| Compound | Space group | System | Theory | Remark | Result |
|---|---|---|---|---|---|
| ordered Hf0.5Zr0.5O2 | Pc | substitutional Y impurity at the Zr site adjacent to H at an interstitial site, polar orthorhombic phase, Hf and Zr in alternate (001) planes, charge -1, spin 1/2, about C1 symmetry, nucleus: O with 1 H at 1.01 Å, 2 Hf at 2.11 to 2.25 Å and 1 Y at 2.36 Å, 3.32 Å from the atom with the most spin | hybrid DFT (HSE06) | this charge is never the stable one | isotropic hyperfine parameter a for ¹⁷O -83.2 MHz; anisotropic part b of the ¹⁷O hyperfine interaction (A∥ = a_iso + 2b) -11.5 MHz; ¹⁷O quadrupole coupling constant -6.13 MHz; electric field gradient asymmetry parameter 0.34; Voronoi atomic spin population ρ 0.070 electrons; spin-up minus spin-down s occupation in the atom's PAW sphere 0.009 electrons |
| monoclinic HfO2 | - | substitutional In impurity at the Hf site adjacent to a substitutional In impurity at the Hf site, charge -1, spin 1/2, about C1 symmetry, nucleus: O with 3 Hf at 2.04 to 2.15 Å, 2.74 Å from the atom with the most spin | PBEsol on HSE06 geometries | this charge is never the stable one | isotropic hyperfine parameter a for ¹⁷O -6.28 MHz; anisotropic part b of the ¹⁷O hyperfine interaction (A∥ = a_iso + 2b) -12.6 MHz; ¹⁷O quadrupole coupling constant -1.31 MHz; Voronoi atomic spin population ρ 0.080 electrons |
| α-quartz SiO2 | - | substitutional Ga impurity at the Si site adjacent to a substitutional Ge impurity at the Si site, charge +1, spin 1, about C1 symmetry, nucleus: O with 1 Si at 1.61 Å and 1 Ga at 1.74 Å, 2.82 Å from the atom with the most spin | hybrid DFT (HSE06) | - | isotropic hyperfine parameter a for ¹⁷O -3.62 MHz; anisotropic part b of the ¹⁷O hyperfine interaction (A∥ = a_iso + 2b) 3.62 MHz; ¹⁷O quadrupole coupling constant -5.63 MHz; electric field gradient asymmetry parameter 0.38; Voronoi atomic spin population ρ 0.077 electrons; spin-up minus spin-down s occupation in the atom's PAW sphere 0.002 electrons |
| sapphire (Al2O3) | - | substitutional Cd impurity at the Al site, charge +1, spin 1, about C3 symmetry, nucleus: O with 4 Al at 1.86 to 1.98 Å, 2.6 Å from the atom with the most spin, mean of 3 alike | DD-PBE0 on HSE06 geometries | - | isotropic hyperfine parameter a for ¹⁷O -2.53 MHz; anisotropic part b of the ¹⁷O hyperfine interaction (A∥ = a_iso + 2b) -2.88 MHz; ¹⁷O quadrupole coupling constant 2.02 MHz; Voronoi atomic spin population ρ 0.031 electrons |